Relaxed structures from a DFT study of Ge on Si's site at the C core of the Lomer edge dislocation in SiC (F-43m)

They can include metastable forms and reference structures, such as a clean host or a free molecule. Learned potentials proposed many of the starting structures, and made any amorphous part.

The defect in the dipole's cell (C280GeSi279, charge +2, net moment 0.2 μB), relaxed in r2SCAN:
560
Lattice="15.3561 -15.482 -1.5404 15.3562 15.482 1.5401 0 0 12.3218" pbc="T T T"
Si 15.329 -13.819 0.001
C 16.977 -12.725 0
C 13.935 -12.649 0
Si 15.754 -9.396 0
Si 18.832 -9.442 -0.001
Si 12.746 -9.316 0
Si 9.731 -9.207 -0.001
C 20.434 -8.353 -0.001
C 14.282 -8.263 -0.001
C 17.317 -8.303 -0.001
C 8.188 -8.195 -0.001
C 11.273 -8.208 -0.001
Si 6.647 -5.161 -0.001
Si 9.726 -5.161 -0.001
Si 12.737 -5.073 -0.002
Si 15.733 -4.989 -0.002
Si 18.821 -4.949 -0.001
Si 21.966 -4.882 -0.001
Si 25.122 -4.882 0
C 8.188 -4.177 -0.001
C 5.175 -4.058 0
C 11.2 -4.058 -0.002
C 14.165 -3.903 -0.002
C 17.214 -3.858 -0.002
C 20.338 -3.79 -0.001
C 26.749 -3.792 0.001
C 23.543 -3.694 0
Si 7.035 -1.041 0
Si 9.338 -1.041 -0.001
Si 4.181 -0.675 0
Si 12.19 -0.674 -0.002
Si 1.13 -0.582 0.001
Si 15.242 -0.581 -0.002
Si 18.348 -0.517 -0.002
Si 28.734 -0.516 0.001
Si 21.536 -0.371 -0.003
Si 25.537 -0.384 -0.007
C 15.069 -14.904 1.541
Si 14.084 -11.562 1.542
Si 17.131 -11.631 1.541
C 18.764 -10.56 1.54
C 15.67 -10.488 1.54
C 12.689 -10.366 1.545
Si 8.187 -7.182 1.539
Si 11.275 -7.186 1.54
Si 14.292 -7.196 1.54
Si 17.328 -7.192 1.539
Si 20.437 -7.204 1.54
Si 23.544 -7.208 1.54
C 6.64 -6.176 1.54
C 9.736 -6.176 1.539
C 12.781 -6.118 1.539
C 15.79 -6.08 1.539
C 18.868 -6.074 1.539
C 21.989 -6.035 1.54
Si 8.187 -3.174 1.539
Si 5.248 -3.017 1.54
Si 11.124 -3.017 1.539
Si 14.037 -2.82 1.538
Si 17.093 -2.759 1.538
Si 20.252 -2.669 1.539
Si 26.835 -2.67 1.541
Si 23.541 -2.542 1.54
C 6.769 -2.049 1.54
C 9.605 -2.048 1.539
C 3.93 -1.755 1.541
C 12.443 -1.754 1.539
C 15.462 -1.666 1.538
C 18.556 -1.61 1.538
C 28.528 -1.61 1.541
C 21.766 -1.479 1.539
C 25.315 -1.482 1.541
Si 6.242 1.439 1.54
Si 10.131 1.44 1.539
Si 3.058 1.6 1.541
Si 13.318 1.601 1.539
Si 16.41 1.662 1.538
Si 19.431 1.755 1.538
Si 27.677 1.762 1.541
Si 22.25 2.083 1.538
Ge 24.875 2.058 1.542
C 8.189 2.41 1.54
C 4.785 2.655 1.54
C 11.592 2.655 1.539
C 14.761 2.756 1.539
C 17.813 2.828 1.539
C 20.698 3.043 1.538
C 26.457 3.091 1.54
C 23.515 3.341 1.538
Si 6.624 5.947 1.54
Si 9.753 5.947 1.54
Si 12.901 6.04 1.54
Si 15.98 6.084 1.54
Si 18.99 6.162 1.539
Si 22 6.276 1.539
C 8.188 7.111 1.54
C 11.299 7.129 1.54
C 14.417 7.176 1.54
C 17.453 7.216 1.54
C 20.459 7.275 1.54
Si 18.993 10.41 1.54
Si 12.911 10.532 1.541
Si 15.998 10.493 1.541
C 14.516 11.623 1.541
C 17.566 11.578 1.541
Si 15.318 -13.82 3.081
C 13.916 -12.653 3.08
C 16.97 -12.725 3.08
Si 15.753 -9.396 3.081
Si 18.831 -9.442 3.08
Si 12.746 -9.315 3.084
Si 9.73 -9.205 3.081
C 20.433 -8.353 3.08
C 14.282 -8.262 3.081
C 17.316 -8.303 3.08
C 8.188 -8.194 3.08
C 11.273 -8.206 3.08
Si 6.647 -5.161 3.08
Si 9.726 -5.161 3.079
Si 12.736 -5.073 3.079
Si 15.733 -4.989 3.079
Si 18.821 -4.949 3.079
Si 21.966 -4.882 3.08
Si 25.122 -4.882 3.081
C 8.187 -4.176 3.08
C 5.175 -4.058 3.081
C 11.199 -4.058 3.079
C 14.165 -3.903 3.079
C 17.214 -3.858 3.079
C 20.338 -3.79 3.08
C 26.749 -3.792 3.081
C 23.543 -3.694 3.08
Si 7.035 -1.041 3.08
Si 9.338 -1.041 3.079
Si 4.181 -0.675 3.081
Si 12.19 -0.674 3.079
Si 1.129 -0.582 3.082
Si 15.242 -0.581 3.078
Si 18.348 -0.517 3.079
Si 28.734 -0.516 3.082
Si 21.536 -0.371 3.082
Si 25.537 -0.384 3.091
C 5.902 0.38 3.08
C 10.472 0.38 3.079
C 2.802 0.518 3.081
C 13.572 0.518 3.079
C 16.661 0.578 3.079
C 19.756 0.672 3.079
C 27.325 0.676 3.08
C 24.327 1.019 3.135
C 22.721 1.057 3.086
Si 8.188 3.581 3.08
Si 4.912 3.763 3.08
Si 11.464 3.763 3.08
Si 14.603 3.85 3.08
Si 17.653 3.917 3.079
Si 20.607 4.098 3.078
Si 26.495 4.114 3.09
Si 23.542 4.292 3.082
C 6.598 4.783 3.08
C 9.778 4.783 3.08
C 12.97 4.92 3.08
C 16.066 4.99 3.08
C 19.053 5.106 3.08
C 22.01 5.273 3.081
C 25.077 5.27 3.081
Si 11.296 8.278 3.081
Si 14.404 8.288 3.081
Si 17.441 8.285 3.08
Si 20.455 8.297 3.079
C 9.743 9.446 3.081
C 12.864 9.407 3.081
C 15.942 9.4 3.081
C 18.95 9.364 3.081
Si 14.636 12.723 3.081
Si 17.691 12.661 3.081
C 16.267 13.815 3.081
C 15.068 -14.905 4.621
Si 14.077 -11.565 4.621
Si 17.127 -11.632 4.621
C 18.761 -10.561 4.62
C 15.666 -10.49 4.62
C 12.678 -10.375 4.62
Si 8.187 -7.181 4.62
Si 11.275 -7.186 4.62
Si 14.292 -7.195 4.621
Si 17.328 -7.192 4.62
Si 20.436 -7.204 4.62
Si 23.544 -7.208 4.62
C 6.639 -6.175 4.62
C 9.736 -6.175 4.62
C 12.781 -6.117 4.619
C 15.79 -6.08 4.62
C 18.868 -6.074 4.62
C 21.988 -6.035 4.62
Si 8.187 -3.174 4.62
Si 5.248 -3.017 4.621
Si 11.124 -3.017 4.619
Si 14.038 -2.82 4.619
Si 17.094 -2.759 4.619
Si 20.254 -2.67 4.62
Si 26.836 -2.674 4.625
Si 23.545 -2.544 4.622
C 6.769 -2.049 4.62
C 9.605 -2.048 4.619
C 3.93 -1.755 4.621
C 12.444 -1.754 4.619
C 15.462 -1.666 4.619
C 18.557 -1.609 4.619
C 28.529 -1.611 4.622
C 21.769 -1.481 4.621
C 25.321 -1.491 4.628
Si 6.241 1.439 4.62
Si 10.131 1.44 4.62
Si 3.054 1.6 4.621
Si 13.319 1.601 4.619
Si 16.411 1.662 4.619
Si 19.434 1.756 4.619
Si 27.652 1.756 4.621
Si 22.25 2.085 4.621
Si 24.83 2.082 4.636
C 8.188 2.41 4.62
C 4.782 2.655 4.621
C 11.592 2.655 4.62
C 14.761 2.756 4.62
C 17.815 2.828 4.62
C 20.7 3.046 4.62
C 26.383 3.045 4.619
C 23.542 3.321 4.619
Si 6.624 5.946 4.62
Si 9.752 5.947 4.62
Si 12.901 6.04 4.62
Si 15.98 6.084 4.62
Si 18.99 6.163 4.619
Si 21.999 6.278 4.62
C 8.188 7.111 4.62
C 11.299 7.129 4.621
C 14.417 7.176 4.621
C 17.453 7.216 4.621
C 20.458 7.276 4.621
Si 18.993 10.41 4.621
Si 12.911 10.532 4.621
Si 15.998 10.493 4.621
C 14.516 11.623 4.622
C 17.566 11.578 4.621
Si 15.318 -13.82 6.162
C 13.915 -12.653 6.161
C 16.969 -12.726 6.161
Si 15.751 -9.398 6.16
Si 18.83 -9.442 6.16
Si 12.741 -9.32 6.161
Si 9.73 -9.206 6.16
C 20.433 -8.353 6.16
C 14.278 -8.265 6.16
C 17.315 -8.304 6.16
C 8.188 -8.194 6.16
C 11.272 -8.207 6.16
Si 6.647 -5.16 6.16
Si 9.726 -5.16 6.16
Si 12.736 -5.072 6.159
Si 15.733 -4.988 6.159
Si 18.821 -4.949 6.16
Si 21.967 -4.882 6.161
Si 25.122 -4.883 6.161
C 8.187 -4.176 6.16
C 5.175 -4.058 6.161
C 11.199 -4.057 6.159
C 14.165 -3.903 6.159
C 17.215 -3.857 6.159
C 20.339 -3.79 6.16
C 26.75 -3.794 6.163
C 23.544 -3.695 6.161
Si 7.035 -1.041 6.16
Si 9.338 -1.041 6.16
Si 4.181 -0.675 6.161
Si 12.19 -0.674 6.159
Si 1.129 -0.581 6.162
Si 15.243 -0.58 6.159
Si 18.351 -0.516 6.159
Si 28.735 -0.517 6.162
Si 21.546 -0.37 6.161
Si 25.542 -0.372 6.165
C 5.902 0.38 6.161
C 10.472 0.38 6.16
C 2.801 0.518 6.162
C 13.573 0.518 6.16
C 16.662 0.578 6.159
C 19.761 0.673 6.159
C 27.326 0.673 6.162
C 22.731 1.062 6.16
C 24.355 1.06 6.169
Si 8.188 3.581 6.16
Si 4.91 3.763 6.161
Si 11.464 3.763 6.16
Si 14.603 3.85 6.16
Si 17.653 3.917 6.159
Si 20.606 4.1 6.159
Si 26.48 4.1 6.162
Si 23.543 4.289 6.159
C 6.597 4.783 6.161
C 9.778 4.783 6.16
C 12.97 4.92 6.16
C 16.066 4.99 6.161
C 19.053 5.107 6.16
C 22.012 5.27 6.16
C 25.075 5.27 6.16
Si 11.296 8.277 6.161
Si 14.404 8.288 6.161
Si 17.441 8.285 6.161
Si 20.455 8.297 6.16
C 9.743 9.446 6.161
C 12.864 9.406 6.162
C 15.942 9.4 6.161
C 18.95 9.364 6.161
Si 14.637 12.723 6.162
Si 17.691 12.661 6.162
C 16.268 13.815 6.162
C 15.068 -14.905 7.702
Si 14.077 -11.565 7.702
Si 17.127 -11.632 7.701
C 18.761 -10.561 7.701
C 15.666 -10.49 7.701
C 12.678 -10.375 7.7
Si 8.187 -7.181 7.7
Si 11.275 -7.186 7.7
Si 14.292 -7.195 7.699
Si 17.328 -7.193 7.7
Si 20.436 -7.204 7.7
Si 23.544 -7.208 7.701
C 6.639 -6.175 7.701
C 9.736 -6.175 7.7
C 12.781 -6.117 7.699
C 15.79 -6.08 7.699
C 18.868 -6.074 7.7
C 21.988 -6.036 7.701
Si 8.187 -3.174 7.7
Si 5.248 -3.017 7.701
Si 11.125 -3.017 7.7
Si 14.038 -2.82 7.699
Si 17.095 -2.758 7.699
Si 20.255 -2.669 7.7
Si 26.835 -2.671 7.702
Si 23.545 -2.542 7.701
C 6.769 -2.049 7.701
C 9.605 -2.048 7.7
C 3.93 -1.755 7.702
C 12.444 -1.754 7.7
C 15.463 -1.666 7.699
C 18.558 -1.609 7.699
C 28.529 -1.611 7.702
C 21.771 -1.48 7.7
C 25.318 -1.483 7.702
Si 6.24 1.439 7.701
Si 10.132 1.44 7.7
Si 3.053 1.6 7.702
Si 13.319 1.601 7.7
Si 16.412 1.662 7.699
Si 19.436 1.756 7.699
Si 27.652 1.756 7.702
Si 22.254 2.085 7.699
Si 24.834 2.085 7.702
C 8.188 2.41 7.701
C 4.782 2.655 7.701
C 11.593 2.655 7.7
C 14.762 2.756 7.7
C 17.816 2.828 7.7
C 20.703 3.046 7.699
C 26.385 3.046 7.701
C 23.544 3.323 7.699
Si 6.623 5.946 7.701
Si 9.752 5.946 7.701
Si 12.901 6.04 7.701
Si 15.98 6.084 7.701
Si 18.99 6.163 7.7
Si 22 6.277 7.7
C 8.188 7.111 7.701
C 11.299 7.128 7.701
C 14.417 7.176 7.701
C 17.453 7.216 7.701
C 20.459 7.276 7.7
Si 18.993 10.41 7.701
Si 12.912 10.531 7.703
Si 15.998 10.493 7.702
C 14.517 11.623 7.702
C 17.566 11.578 7.702
Si 15.318 -13.82 9.243
C 13.916 -12.653 9.242
C 16.97 -12.725 9.242
Si 15.753 -9.396 9.24
Si 18.831 -9.442 9.241
Si 12.746 -9.315 9.238
Si 9.73 -9.205 9.24
C 20.433 -8.353 9.241
C 14.282 -8.262 9.238
C 17.316 -8.304 9.24
C 8.188 -8.194 9.24
C 11.273 -8.206 9.239
Si 6.647 -5.161 9.241
Si 9.726 -5.161 9.241
Si 12.736 -5.073 9.24
Si 15.733 -4.989 9.239
Si 18.821 -4.949 9.24
Si 21.967 -4.882 9.24
Si 25.122 -4.883 9.241
C 8.188 -4.176 9.241
C 5.175 -4.058 9.242
C 11.199 -4.058 9.24
C 14.165 -3.903 9.239
C 17.215 -3.858 9.239
C 20.339 -3.79 9.24
C 26.75 -3.794 9.241
C 23.544 -3.695 9.24
Si 7.035 -1.041 9.241
Si 9.338 -1.04 9.24
Si 4.181 -0.675 9.242
Si 12.191 -0.674 9.24
Si 1.129 -0.581 9.243
Si 15.243 -0.58 9.239
Si 18.351 -0.516 9.239
Si 28.735 -0.517 9.242
Si 21.546 -0.37 9.24
Si 25.542 -0.371 9.241
C 5.902 0.38 9.241
C 10.472 0.38 9.24
C 2.801 0.518 9.242
C 13.573 0.518 9.24
C 16.662 0.578 9.24
C 19.761 0.673 9.24
C 27.326 0.673 9.242
C 22.731 1.062 9.236
C 24.355 1.06 9.233
Si 8.188 3.581 9.241
Si 4.91 3.763 9.241
Si 11.464 3.763 9.241
Si 14.603 3.85 9.24
Si 17.653 3.917 9.24
Si 20.606 4.099 9.239
Si 26.48 4.099 9.242
Si 23.543 4.289 9.24
C 6.597 4.783 9.241
C 9.778 4.783 9.241
C 12.97 4.92 9.241
C 16.066 4.99 9.241
C 19.053 5.107 9.24
C 22.012 5.27 9.24
C 25.075 5.27 9.24
Si 11.296 8.277 9.242
Si 14.405 8.288 9.242
Si 17.441 8.285 9.241
Si 20.455 8.297 9.24
C 9.743 9.445 9.242
C 12.865 9.405 9.242
C 15.942 9.4 9.242
C 18.95 9.364 9.241
Si 14.636 12.723 9.242
Si 17.691 12.661 9.242
C 16.267 13.815 9.242
C 15.07 -14.904 10.783
Si 14.084 -11.562 10.781
Si 17.131 -11.631 10.781
C 18.764 -10.561 10.781
C 15.67 -10.488 10.78
C 12.689 -10.366 10.775
Si 8.187 -7.182 10.781
Si 11.276 -7.186 10.781
Si 14.292 -7.196 10.78
Si 17.328 -7.192 10.78
Si 20.437 -7.204 10.781
Si 23.544 -7.208 10.781
C 6.64 -6.176 10.781
C 9.736 -6.176 10.781
C 12.781 -6.118 10.78
C 15.79 -6.08 10.78
C 18.868 -6.074 10.78
C 21.989 -6.035 10.781
Si 8.187 -3.174 10.781
Si 5.248 -3.017 10.782
Si 11.125 -3.017 10.78
Si 14.038 -2.82 10.78
Si 17.094 -2.759 10.779
Si 20.254 -2.67 10.78
Si 26.836 -2.674 10.78
Si 23.544 -2.544 10.78
C 6.769 -2.049 10.781
C 9.605 -2.048 10.78
C 3.93 -1.756 10.782
C 12.444 -1.754 10.78
C 15.462 -1.666 10.78
C 18.557 -1.61 10.78
C 28.529 -1.611 10.783
C 21.769 -1.481 10.78
C 25.32 -1.49 10.777
Si 6.241 1.439 10.781
Si 10.131 1.44 10.781
Si 3.054 1.6 10.782
Si 13.319 1.601 10.78
Si 16.411 1.662 10.78
Si 19.434 1.756 10.779
Si 27.652 1.756 10.783
Si 22.25 2.084 10.776
Si 24.83 2.082 10.769
C 8.189 2.41 10.781
C 4.782 2.655 10.782
C 11.593 2.655 10.781
C 14.761 2.756 10.781
C 17.815 2.828 10.781
C 20.7 3.046 10.779
C 26.383 3.045 10.782
C 23.542 3.321 10.779
Si 6.624 5.946 10.781
Si 9.752 5.946 10.781
Si 12.901 6.04 10.781
Si 15.98 6.084 10.781
Si 18.99 6.163 10.78
Si 21.999 6.278 10.779
C 8.188 7.111 10.781
C 11.299 7.128 10.782
C 14.417 7.176 10.782
C 17.453 7.216 10.782
C 20.458 7.276 10.78
Si 18.993 10.41 10.782
Si 12.912 10.531 10.782
Si 15.998 10.493 10.782
C 14.517 11.623 10.783
C 17.566 11.578 10.782
C 5.902 0.38 12.322
C 10.472 0.38 12.321
C 2.802 0.518 12.322
C 13.572 0.518 12.32
C 16.661 0.578 12.32
C 19.756 0.672 12.32
C 27.325 0.676 12.324
C 24.327 1.019 12.267
C 22.721 1.058 12.31
Si 8.188 3.581 12.321
Si 4.912 3.763 12.322
Si 11.464 3.763 12.321
Si 14.603 3.85 12.321
Si 17.653 3.917 12.32
Si 20.607 4.098 12.319
Si 26.494 4.114 12.314
Si 23.541 4.292 12.317
C 6.598 4.783 12.322
C 9.778 4.783 12.321
C 12.97 4.92 12.321
C 16.066 4.99 12.322
C 19.053 5.106 12.321
C 22.01 5.273 12.318
C 25.077 5.269 12.32
Si 11.296 8.278 12.322
Si 14.405 8.288 12.322
Si 17.441 8.285 12.322
Si 20.455 8.297 12.321
C 9.743 9.446 12.322
C 12.864 9.406 12.323
C 15.942 9.4 12.322
C 18.95 9.364 12.322
Si 14.637 12.723 12.323
Si 17.691 12.661 12.322
C 16.268 13.815 12.323
